{"compound": "Cu", "space_group": "No. 225", "system": "interstitial O paired with Ti substituting for Cu, 108-site supercell, pair separation 1.81 Å, 3 common host neighbors, O coordinated by 3 Cu", "method": "r²SCAN", "minimum O-Cu distance [Å]": 1.86}